Computed values

[DFT (r2SCAN)] K₂Be₃SiAs₄ [C222]: nearest neighbours (Be–As) = 2.34 Å, nearest neighbours (Si–As) = 2.36 Å, nearest neighbours (K–As) = 3.44 Å
[DFT (r2SCAN)] Pd₂Au [I4/mmm]: nearest neighbours (Pd–Pd) = 2.77 Å, nearest neighbours (Au–Au) = 2.81 Å
[r2SCAN+rVV10] C₁₆H₁₂BrNO₂ [P1̄]: nearest neighbours (C–H) = 1.08 Å, nearest neighbours (C–O) = 1.21 Å, nearest neighbours (C–C) = 1.35 Å, nearest neighbours (C–N) = 1.38 Å, nearest neighbours (C–Br) = 1.85 Å
[r2SCAN+U] Y₂MgVO₆ [P2₁/c]: nearest neighbours (V–O) = 1.88 Å, nearest neighbours (Mg–O) = 2.06 Å, nearest neighbours (Y–O) = 2.26 Å
[DFT (r2SCAN)] Y₅Ni₆In₁₁ [Cmmm]: nearest neighbours (Ni–Ni) = 2.42 Å, nearest neighbours (Ni–In) = 2.55 Å, nearest neighbours (Y–Ni) = 2.81 Å
[r2SCAN+U] CeMn2SnO6 [R3]: nearest neighbours (Sn–O) = 2.06 Å, nearest neighbours (Mn–O) = 2.09 Å, nearest neighbours (Ce–O) = 2.21 Å
[r2SCAN+rVV10] C9H12N4O [P-1]: nearest neighbours (H–N) = 1.04 Å, nearest neighbours (C–H) = 1.09 Å, nearest neighbours (C–N) = 1.16 Å, nearest neighbours (C–O) = 1.24 Å, nearest neighbours (C–C) = 1.38 Å
[DFT (r2SCAN)] MnNpO₄(OH)₂ [P1̄]: nearest neighbours (O–H) = 0.97 Å, nearest neighbours (Np–O) = 1.84 Å, nearest neighbours (Mn–O) = 1.89 Å
[DFT (r2SCAN)] Hf₄ZnN₂ [Cmcm]: nearest neighbours (Hf–N) = 2.24 Å, nearest neighbours (Hf–Zn) = 2.65 Å
[r2SCAN+rVV10] Pb₂InBr₅ [P2₁/c]: nearest neighbours (Pb–Br) = 2.99 Å, nearest neighbours (In–Br) = 3.21 Å
[DFT (r2SCAN)] Sr₂CaPt₇B₂ [R3̄m]: nearest neighbours (Pt–B) = 2.16 Å, nearest neighbours (Pt–Pt) = 2.75 Å, nearest neighbours (Ca–Pt) = 3.15 Å, nearest neighbours (Sr–Pt) = 3.25 Å
[r2SCAN+rVV10] Tl₂YInI₆ [R3]: nearest neighbours (Y–I) = 3.02 Å, nearest neighbours (In–I) = 3.34 Å, nearest neighbours (Tl–I) = 3.46 Å
[DFT (r2SCAN)] WMoCo [Fddd]: nearest neighbours (Co–Co) = 2.40 Å, nearest neighbours (W–Co) = 2.50 Å, nearest neighbours (Mo–Co) = 2.53 Å
[DFT (r2SCAN)] FePt₅Bi [P4/mmm]: nearest neighbours (Fe–Pt) = 2.73 Å, nearest neighbours (Pt–Pt) = 2.73 Å, nearest neighbours (Pt–Bi) = 2.84 Å
[r2SCAN+rVV10] AgCu2NbSe4 [P-42m]: nearest neighbours (Cu–Se) = 2.42 Å, nearest neighbours (Nb–Se) = 2.46 Å, nearest neighbours (Ag–Se) = 2.63 Å
[DFT (r2SCAN)] SrCa4Rh [Immm]: nearest neighbours (Ca–Rh) = 2.82 Å, nearest neighbours (Sr–Ca) = 4.00 Å